First-principles data

## Hf3ZrS8 in R-3m, sheet, 1 layer
PET-OMAD-S+D3(BJ) (machine-learned potential) results
cleaving energy: 0.59 J m⁻²

## WMo2S6 in Cm, monoclinic, atomically thin sheet, 1 layer
DFT-LDA results
ionization potential (IP): 6.09 eV

## ScCuO2, (11-20) surface slab, about 10 Å thick, with Y for the outermost Sc
r2SCAN meta-GGA results
conduction band minimum below the vacuum level: 1.20 eV

## ordered MgTe0.25Se0.25S2.5 in P-1, triclinic
r2SCAN meta-GGA results
DOS near EF (about ±0.4 eV): 0.229 states/eV per atom

## Nb4AlC2As in P-6m2, hexagonal
DFT (PBEsol) results
C33: 306.4 GPa
C44: 164.1 GPa
νH: 0.241
speed of sound (longitudinal, polycrystalline): 7.043 km/s
S-wave velocity of the polycrystalline material: 4.116 km/s
θD from the mean sound velocity: 561.0 K

## Au3Ag2Sn2 in C2/m, monoclinic, indium-on-silver substitution (InAg), 1 in 8
HSE06 hybrid DFT results
remark: doubtful: it includes the strain energy of another functional's geometry
substitution energy: -0.24 eV

## AlSnO3 (11-20) in P-31m, trigonal, 7.5 Å film
r2SCAN meta-GGA results
remark: doubtful: a missing or small moment may come from starting with too little spin, or none
work function φ: 3.91 eV

## ordered Mg0.5Hg0.5SnTe2 in P2/m, monoclinic, neutral tin vacancy (VSn) (site 2 of 2), 32-atom cell
BLYP results
DOS near EF (about ±0.4 eV): 0.254 states/eV per atom